Formula, Symmetry, System, Method, Result
EuPtSi, "P213, no. 198", -, GGA-PBEsol, N(E) within ~0.4 eV of EF 2.628 states/eV per atom; spin polarization P close to the Fermi level 90.29 %; largest single-site spin moment (m_max) 6.759 Bohr magnetons
HfMo3Se2Te6, P3m1, -, HSE03, N(E) within ~0.4 eV of EF 0.177 states/eV per atom
Ti24Al8C15P, "P3m1, no. 156", -, HSE, N(E) within ~0.4 eV of EF 0.233 states/eV per atom
Sr2ZrAlO6, "I4/mmm, no. 139", -, HSEsol, N(E) within ~0.4 eV of EF 0.354 states/eV per atom
Zr4Mo3WSi4, "C2/m, no. 12", -, r²SCAN, N(E) within ~0.4 eV of EF 0.484 states/eV per atom; enthalpy of mixing ΔH_mix from the I4/mmm end members ZrMoSi and ZrWSi 0.47 meV atom⁻¹
Y2PdCu3Ga4, "C222, no. 21", "zinc replacing gallium (site 3 of 3), 1 out of 12", r2SCAN+D3(BJ)-ATM+SOC, N(E) within ~0.4 eV of EF 0.463 states/eV per atom
Pt5PbSi, "P4/mmm, no. 123", "gallium replacing silicon, 1 out of 4", HSE, N(E) within ~0.4 eV of EF 0.198 states/eV per atom
Mg3Y3PdCuGa, "P-6, no. 174", "cadmium replacing copper, Cd doping level: 25%", r2SCAN-L, N(E) within ~0.4 eV of EF 0.696 states/eV per atom